Computed values

formula; symmetry; case; method; remark; E_surf [J/m2]
LiTa3N4 (lithium tantalum nitride); Pmma; (1 0 1) surface; r2SCAN meta-GGA; -; 2.34
Ba2ZrPoO6; Fm-3m; (311) surface; r2SCAN meta-GGA; -; 0.96
(10-11)-oriented ZrGeSiO6 surface; P312; -; r2SCAN meta-GGA; -; 1.36
(1 0 -2)-oriented Ba3Si(BF4)4F6 surface; P1; -; r2SCAN meta-GGA; -; 0.32
(2 2 1)-oriented intermetallic Au4ZnGa7 surface; P-43m; -; r2SCAN meta-GGA; -; 0.83
(1 1 0)-oriented LiLu(NO3)4 surface; P1; -; r2SCAN meta-GGA; -; 0.07
Sc3RuC4 (scandium ruthenium carbide); Immm; (0 0 1) surface; r2SCAN meta-GGA; -; 1.90
(0 0 1)-oriented Cu6B12O25 surface; C2; -; r2SCAN meta-GGA; may be polar; 0.95
nitrogen(IV) oxide (NO2); P1; (1 1 -1) surface; r2SCAN+rVV10; may be polar; 0.27
rubidium fluoride (RbF); Cmcm; (1 1 1) surface; r2SCAN meta-GGA; perhaps lowered by a distortion; 0.26
(1 0 1)-oriented VCrMn4Co6B6 surface; Amm2; -; r2SCAN meta-GGA; -; 2.76
KNa2P (potassium sodium phosphide); Fm-3m; (1 1 1) surface; r2SCAN meta-GGA; -; 0.33
divanadium phosphide (V2P); P-62m; (11-21) surface; r2SCAN meta-GGA; -; 1.90
orthorhombic Ca2Si; Pnma; (102) surface; r2SCAN meta-GGA; -; 0.84
CrRu3Si2; P-3m1; (10-10) surface; r2SCAN meta-GGA; -; 2.61
MgIn2Sn2Sb2 (magnesium indium tin antimonide); R-3m; (01-18) surface; r2SCAN meta-GGA; -; 0.47